Calculations on a neutral Ge interstitial in ZrGe (zirconium monogermanide) (Cmcm) (24 atoms per supercell) with PBEsol yield a near-Fermi-level density of states (DOS, window half-width ≈ 0.4 eV) of 0.379 states/eV per atom.

Calculations on Ta3Au2 (I4/mmm) with PBEsol (remark: doubtful: it relaxed to a cell whose proportions differ from the given one's by over 8%) yield a bulk elastic modulus of 217 GPa.